Calculated properties

Crystal & Symmetry & System & Theory & Remark & Result & experiment \\
\hline
Pt3 Rh1 & No. 221 & - & GGA-PBEsol & - & mean atomic volume 14.6 Å³ per atom & - \\
Ag1 Ti2 & No. 139 & neutral antisite titanium on the silver sublattice ($\mathrm{Ti_{Ag}}$), 27-atom supercell at +2% equibiaxial strain parallel to (001), Ti-rich growth conditions & LDA & doubtful: it includes the strain energy of another functional's geometry & defect formation energy 0.56 eV & - \\
t-Se & - & substitutional antimony impurity ($\mathrm{Sb_{Se}}$), dopant: Sb, 3.7% & PBE+D3(BJ) & - & lattice parameter along the a axis 4.117 Å; length of lattice vector c 5.170 Å; mean dopant-site bond length (CN = 2) 2.674 Å; change in average atomic volume 3.303 % & - \\
Be2 Ca1 Ge2 & No. 129 & neutral antisite germanium on the beryllium sublattice ($\mathrm{Ge_{Be}}$) (5-fold site), relative to the pure elements, supercell of 30 atoms & MACE-MPA-0 (machine-learned potential) & - & defect formation energy 1.04 eV & - \\
C2 Mo1 W1 & No. 187 & (11-20) face, 5.8 Å thin film & BLYP & doubtful: it includes the strain energy of another functional's geometry & surface energy per unit area 3.00 J m⁻² & - \\
Cr1 Mo3 N4 & No. 187 & (11-20) face, 7.0 Å thin film & r²SCAN & doubtful & work function Φ 4.27 eV & - \\
Y2TaNbO8 & P2 & neutral Ta interstitial, 24-atom cell, from the pure elements & SevenNet-l3i5 (machine-learned potential) & - & defect formation energy 4.08 eV & - \\
Sr2H3I & P-3m1 & neutral H vacancy (12-fold site), 24-atom cell & GGA-PBE & doubtful: the moment doesn't fit the electron count, so bands are partly filled on this k-mesh & total spin moment m$_{s}$ of the cell 0.852 Bohr magnetons; highest spin moment of any atom 0.026 Bohr magnetons & - \\
C5 Si4 Ta1 & No. 156 & substitutional antimony on the silicon site ($\mathrm{Sb_{Si}}$) (site 1 of 4), 1 of 16 replaced & r²SCAN & doubtful: the average over energy may be far from the value at the Fermi level itself, and can even change the other way & DOS within ~0.4 eV of E$_{F}$ 0.177 states/eV per atom & - \\
W2MoReS8 & Pm & - & GGA-PBEsol & doubtful & DOS within ~0.4 eV of E$_{F}$ 0.326 states/eV per atom & - \\
C2 Nb1 Ta1 & No. 5 & - & GGA-PBE & - & DOS within ~0.4 eV of E$_{F}$ 0.586 states/eV per atom & - \\
MgCdTiSnO6 & R3 & - & GGA-PBEsol & - & mean atomic volume 11.6 Å³ per atom & - \\
ZnBi & Pbca & (010) surface, 12.2 Å film & WC & - & work function Φ 4.06 eV & - \\
YIn3N4 & Pm-3m & neutral N vacancy (next to 4 In and 2 Y), 32-atom cell & LDA & - & DOS within ~0.4 eV of E$_{F}$ 0.137 states/eV per atom & - \\
Mg3 O5 Zn2 & No. 12 & - & GGA-PBEsol & - & compression modulus 170 GPa & - \\
fcc Ir & No. 225 & (001) face, 9.6 Å thin film & vdW-DF-C09 & - & DOS within ~0.2 eV of E$_{F}$ 1.017 states/eV per atom & - \\
Ge3 N4 & No. 159 & - & GGA-PBEsol & - & calculated largest spacing between adjacent energy levels near the Fermi level 2.092 eV; calculated energy separation between the highest filled and lowest empty states 2.092 eV & - \\
Hf1 O4 V1 & No. 31 & neutral antisite hafnium on the vanadium sublattice ($\mathrm{Hf_{V}}$), supercell size: 24 atoms & PBEsol+U & doubtful & calculated largest spacing between adjacent energy levels near the Fermi level 1.653 eV & - \\
Sb2 Se3 & - & two-dimensional crystal & HSE & - & electron affinity χ 4.69 eV & - \\
wurtzite InN & - & - & GGA-PBEsol & - & lattice parameter along the a axis 3.537 Å; length of lattice vector c 5.714 Å; density 6.911 g/cm³; average nearest-neighbor distance 2.156 Å; shortest interatomic contact 2.156 Å & a = 3.548 Å (hexagonal, unstrained), density = 6.78 g/cm³ (wurtzite) \\
Al1 In2 N6 Sc3 & No. 156 & neutral indium vacancy ($\mathrm{V_{In}}$) (site 2 of 2), supercell size: 36 atoms & vdW-DF-cx & - & total spin moment m$_{s}$ of the cell 3 Bohr magnetons; highest spin moment of any atom 0.812 Bohr magnetons & - \\
O1-NiO$_{2}$ & - & two-dimensional crystal, thickness 1 layer & rev-vdW-DF2 & - & cleavage energy 0.30 J m⁻² & - \\
Mg1 S1 & No. 156 & neutral magnesium vacancy ($\mathrm{V_{Mg}}$) (site 3 of 8), supercell size: 64 atoms & r²SCAN & - & total spin moment m$_{s}$ of the cell 2 Bohr magnetons; highest spin moment of any atom 0.410 Bohr magnetons & - \\
Hg1 Se4 Te1 Zn4 & No. 44 & (100) face, 6.3 Å thin film & GGA-PBE & - & average nearest-neighbor distance 2.495 Å; z$_{max}$ − z$_{min}$ of the slab's atomic positions 4.726 Å; shortest interatomic contact 2.443 Å & - \\
Ni6TlAlN2 & P4/mmm & - & GGA-PBE & - & heat of formation -0.06 eV per atom & - \\
Ga6 N1 P5 & No. 157 & - & MACE-MPA-0 (machine-learned potential) & - & mean atomic volume 19.1 Å³ per atom & - \\
In1 N3 Sc1 Y1 & No. 107 & (110) face, 4.7 Å thin film & GGA-PBEsol & - & calculated VBM–CBM gap 0.49 eV & - \\
Al1 B2 In1 Sb4 & No. 8 & (010) face, 4.0 Å thin film & PET-OMat-S (machine-learned potential) & - & surface energy per unit area 0.31 J m⁻² & - \\
HfTiGe2Si2 & F222 & (110) surface, 10.9 Å film & PET-OMat-S (machine-learned potential) & - & surface energy per unit area 1.73 J m⁻² & - \\
alpha-CsCl & No. 221 & (110) face, 17.3 Å thin film & HSE06@PBE & - & electron affinity χ 0.76 eV & - \\
CdZnS2 & P3m1 & - & r2SCAN+D3(BJ) & - & calculated largest spacing between adjacent energy levels near the Fermi level 1.851 eV; calculated energy separation between the highest filled and lowest empty states 1.851 eV & - \\
Al1 O3 Y1 & - & (11-20)-oriented film, about 11 Å thick, orientation given in the ordered crystal's axes, with selenium in place of the outermost oxygen & revTPSS & - & electron affinity χ 4.31 eV & - \\